First-principles data

CoNiSn (P6_3/mmc) by r²SCAN => mass density 9.47 g cm⁻³, E_hull (compound itself excluded from the hull) 157 meV atom⁻¹, energy of cohesion 4.20 eV atom⁻¹, DOS at the Fermi level 0.30 per eV per atom